First-principles data

According to GLLB-SC, In3Al5N8 [P3m1] (+4.5% uniaxial strain along [0001]) has a calculated band gap of 0.8 eV. According to HSE06@PBE, La4ZrSi2O12 [R-3, rhombohedral] (-2.4% (0001) biaxial strain) has a calculated band gap of 6.1 eV. According to AM05, W4BS [I-4m2, tetragonal] has a calculated band gap of 0.0 eV. According to PBE+D3(BJ), ordered MoS0.25Se1.75 [Cm, monoclinic] has a calculated band gap of 0.7 eV.